Computed values

bare (110) surface of rutile TiO₂, surface Ti atom (bonded to 5 O, and to Cl of the adsorbate; 1.3 Å below the adsorbate-free surface's top heavy atom; one of 2 alike) beside the adsorbed product of the step Si2Cl6 → SiCl3* + SiCl3* (SiCl3 = trichlorosilyl), at a coverage of 0.87/nm² / r2SCAN on r2SCAN+rVV10 geometries (remark: the product may have lower forms) / Bader charge on Ti in the ground state: 2.30 e
bare TiN(100) surface, surface Ti atom (bonded to 5 N, and to O of the adsorbate; level with the adsorbate-free surface's top heavy atom) beside the adsorbed product of the step CoCp(CO)2 → Co(C5H5)(CO)* + CO*, at a coverage of 0.86/nm² / r2SCAN on r2SCAN+rVV10 geometries (remark: the product may have lower forms) / Bader charge on Ti in the ground state: 1.91 e / Bader charge of Ti with the core hole (hole charge included): 1.54 e
ZrC (Fm-3m), Ti migration by the interstitial mechanism / r²SCAN / Bader charge on Ti in the most stable configuration: 1.27 e / m_Ti, lowest-energy state: 0 μB / relaxation volume Ω_rel of the lowest-energy state: 21.1 Å^3 / closest Ti-C contact in the lowest-energy structure: 2.01 Å / closest Ti-Zr contact in the lowest-energy structure: 2.43 Å
bare β-Ga2O3(010), Ti atom (in Cl3Ti; bonded to 3 Cl, and to 2 O of the surface) of the adsorbed product of the step TiCl4 → TiCl3* + Cl*, coverage 0.73 per nm² / r2SCAN on r2SCAN+rVV10 geometries (remark: the surface is metastable, as it has a lower form; the product may have lower forms) / Bader charge on Ti in the ground state: 2.12 e
single Ti impurity in porous organosilicate glass (SiCOH) with methyl groups numbering two-thirds of the Si atoms, defect charge 0, energetically preferred site of each cell, arithmetic mean over cells / r²SCAN (remark: the glass is a bond-switching model) / q_Bader(Ti): 1.70 e / total magnetisation: 1.3 μB
MIM structure with a monoclinic HfO₂(001) dielectric and TiN(111) electrodes, Ti atom (bonded to 1 H at 1.95 Å, 3 N at 2.03 to 2.10 Å and 1 O at 2.21 Å; bonded to the added H; in the electrode's outer plane) at interstitial H (0.9 Å outside the electrode's outer plane) in a stack / r²SCAN (remark: one small model of the interface) / Bader charge on Ti in the ground state: 1.51 e
extra Ti atom in organosilicate glass (SiCOH) with one methyl group to each Si, charge state 0, averaged over cells / r²SCAN (remark: the glass is a bond-switching model; a saddle is unconfirmed; charge or spin leaves the guest in some cells) / atoms-in-molecules charge of Ti at the migration TS: 1.72 e / transition-state total magnetic moment for migration: 0.7 μB / minimum Ti–neighbour separation at the saddle point of the migration path: 1.72 Å / E_strain(TS) of the amorphous host, migration: 11.30 eV
hydroxylated m-ZrO₂(-111) at a bridging OH coverage of 4.5 nm⁻², Ti atom (bonded to 4 Cl, and to 2 O of the surface) of intact adsorbed TiCl4, at a coverage of 0.75/nm² / r2SCAN on r2SCAN+rVV10 geometries (remark: a bond of the surface opens; less sure, as electrons probably drifted into a level that the hole pulls down) / Bader charge of Ti with the core hole (hole charge included): 1.89 e / Bader electrons gained by the adsorbate upon core-hole creation (overestimates the charge transfer): 0.54